monoclinic ZrO2 (space group P21/c), interstitial Pt, in the growth that favours it most, with chemical potentials relative to the elements of 0 eV for Pt by r2SCAN with HSE06 band edges (remark: a lower state may be missing; not checked against measurements) => E_f(q = +2, E_F = E_VBM) -1.67 eV, E_f(q = +1, E_F = E_VBM) 2.14 eV, E_f(q = 0, E_F = E_VBM) 4.88 eV, defect formation enthalpy with the Fermi energy at midgap 3.54 eV
4H-SiC (space group P63mc), Ag on C's site, on the 2b site with 4 Si neighbours at a mean 1.88 Å, in the growth that favours it most, with chemical potentials relative to the elements of 0 eV for Ag and -0.59 eV for C by r2SCAN with HSE06 band edges (remark: not converged with the cell's size; not checked against measurements) => E_f(q = +2, E_F = E_VBM) 4.09 eV, E_f(q = -1, E_F = E_VBM) 11.08 eV, E_f(q = -2, E_F = E_VBM) 14.59 eV
wurtzite beryllium oxide, interstitial Ni atom, at the chemical-potential limit giving the lowest formation energy, Δμ(Ni) = 0 eV (elemental reference) by r2SCAN with HSE06 band edges (remark: a lower state may be missing; the defect may not keep this charge in a larger cell; an unsure finite-size correction; not checked against measurements) => E_f(q = +4, E_F = E_VBM) 0.04 eV
ordered Sc0.125Al0.875N (space group Cm), H atom occupying a N lattice site, ordered alloy, 4b site with 3 Al and 1 Sc nearest neighbors at an average distance of 1.91 Å, chemical potentials set to those of the pure elements by HSE06 (remark: not checked against measurements) => E_f(q = -2, E_F = E_VBM) 13.54 eV
hexagonal La2O3 (space group P-3m1), Mo on La's site, in the growth that favours it most, with chemical potentials relative to the elements of 0 eV for Mo and -3.86 eV for La by r2SCAN with HSE06 band edges (remark: not checked against measurements) => E_f(q = -3, E_F = E_VBM) 15.77 eV, defect formation enthalpy with the Fermi energy at midgap 0.98 eV
hexagonal gallium nitride, Si atom occupying a N lattice site, under the most favourable growth conditions for the dopant, Δμ_Si = -1.24 eV and Δμ_N = -1.3 eV relative to the elemental phases by r2SCAN with HSE06 band edges (remark: not checked against measurements) => E_f(q = +2, E_F = E_VBM) 4.03 eV, E_f(q = +1, E_F = E_VBM) 4.76 eV, E_f(q = 0, E_F = E_VBM) 6.03 eV, E_f(q = -1, E_F = E_VBM) 7.86 eV, defect formation enthalpy with the Fermi energy at midgap 6.03 eV
alpha-gallium oxide, S atom occupying an O lattice site, under the most favourable growth conditions for the dopant, Δμ_S = 0 eV and Δμ_O = -2.1 eV relative to the elemental phases by r2SCAN with HSE06 band edges (remark: not checked against measurements) => E_f(q = +2, E_F = E_VBM) -0.85 eV, E_f(q = +1, E_F = E_VBM) 1.15 eV, E_f(q = 0, E_F = E_VBM) 2.59 eV, defect formation enthalpy with the Fermi energy at midgap 2.59 eV
zinc-blende GeSi (space group F-43m), interstitial W, in the growth that favours it most, with chemical potentials relative to the elements of -0.93 eV for W by r2SCAN with HSE06 band edges (remark: a lower state may be missing; the defect may not keep this charge in a larger cell; an unsure finite-size correction; not checked against measurements) => E_f(q = +3, E_F = E_VBM) 5.28 eV
2H-molybdenum diselenide, Cl atom occupying a Se lattice site, atoms exchanged with reservoirs of the pure elements by HSE06 (remark: not converged with the cell's size; not checked against measurements) => E_f(q = 0, E_F = E_VBM) 0.99 eV
ordered In0.75Al0.25As (space group P-43m), Co atom occupying an In lattice site, atomically ordered alloy, growth limit most favourable to defect formation, cobalt and indium chemical potentials of -0.22 and -0.36 eV, respectively, measured from the elements by r2SCAN+rVV10 with HSE06 band edges (remark: not converged with the cell's size; not checked against measurements) => E_f(q = 0, E_F = E_VBM) 1.85 eV
rutile GeO2 (space group P42/mnm), F on O's site, in the growth that favours it most, with chemical potentials relative to the elements of -3.29 eV for F and -2.73 eV for O by r2SCAN with HSE06 band edges + a hydrogenic model with r2SCAN's band mass (remark: not checked against measurements) => E_f(q = 0, E_F = E_VBM) 1.50 eV
zinc-blende AlP (space group F-43m), C on P's site, in the growth that favours it most, with chemical potentials relative to the elements of 0 eV for C and -1.11 eV for P by r2SCAN with HSE06 band edges (remark: not checked against measurements) => E_f(q = -1, E_F = E_VBM) 2.32 eV, defect formation enthalpy with the Fermi energy at midgap 1.18 eV
Pb2ZrTiO6 (space group R3m), interstitial Zn, in the growth that favours it most, with chemical potentials relative to the elements of -0.79 eV for Zn by r2SCAN with HSE06 band edges + a polaron self-interaction correction (remark: a lower state may be missing; not checked against measurements) => E_f(q = +1, E_F = E_VBM) 0.92 eV
2H-aluminum nitride, Bi atom occupying an Al lattice site, atoms exchanged with reservoirs of the pure elements by HSE06 (remark: not checked against measurements) => E_f(q = -2, E_F = E_VBM) 17.50 eV
gamma-InSe (space group R3m), Si on Se's site, on the 3a site with 3 In neighbours at a mean 2.65 Å, in the growth that favours it most, with chemical potentials relative to the elements of 0 eV for Si and -1.31 eV for Se by r2SCAN+rVV10 with HSE06 band edges (remark: not checked against measurements) => E_f(q = -1, E_F = E_VBM) 2.64 eV, E_f(q = -2, E_F = E_VBM) 3.83 eV, defect formation enthalpy with the Fermi energy at midgap 2.06 eV
tetragonal perovskite lead titanate, Si atom occupying an O lattice site, Wyckoff 1b site with 1 Ti neighbours, mean distance 1.76 Å, under the most favourable growth conditions, Δμ_Si = -3.77 eV and Δμ_O = -2.69 eV relative to the elemental phases by r2SCAN with HSE06 band edges (remark: a lower state may be missing; not checked against measurements) => E_f(q = +2, E_F = E_VBM) 3.89 eV